According to r2SCAN+rVV10, neutral interstitial Si (Siᵢ) in NiCo₂Hf₃Si₃ (P3m1, trigonal) (36-atom supercell) has a near-Fermi-level density of states (DOS, window half-width ≈ 0.4 eV) of 0.486 states/eV per atom.